Computed values

Sr2InSn in P4/mmm by DFT (r2SCAN) => ε2^inter(0.5 eV) 78, ε2^inter(0.75 eV) 30, ε2^inter(1 eV) 16, ε2^inter(1.25 eV) 15, ε2^inter(1.5 eV) 16, ε2^inter(2 eV) 7.7
MgGaSn in P-1 by DFT (r2SCAN) => ε2^inter(0.5 eV) 89, ε2^inter(0.75 eV) 73, ε2^inter(1 eV) 63, ε2^inter(1.25 eV) 49, ε2^inter(1.5 eV) 41, ε2^inter(2 eV) 24
La2CuZn5 in Cmcm by DFT (r2SCAN) => ε2^inter(0.5 eV) 103, ε2^inter(0.75 eV) 73, ε2^inter(1 eV) 46, ε2^inter(1.25 eV) 35, ε2^inter(1.5 eV) 23, ε2^inter(2 eV) 16
Mg3PdCu in Cmcm by DFT (r2SCAN) => ε2^inter(3 eV) 6.7, ε2^inter(5 eV) 2.8
Nb3Mo13 in Pm-3m by DFT (r2SCAN) => ε2^inter(0.5 eV) 78, ε2^inter(0.75 eV) 29, ε2^inter(1 eV) 28, ε2^inter(1.25 eV) 34, ε2^inter(1.5 eV) 35, ε2^inter(2 eV) 28
MgHfZr2N4 in P2/m by DFT (r2SCAN) => ε2^inter(3 eV) 1.4, ε2^inter(5 eV) 3.3
Mg5Rh4Bi in P4/mmm by DFT (r2SCAN) => ε2^inter(3 eV) 7.1, ε2^inter(5 eV) 5.6
Zr4InAsN2 in P-6m2 by DFT (r2SCAN) => ε2^inter(3 eV) 13, ε2^inter(5 eV) 7.5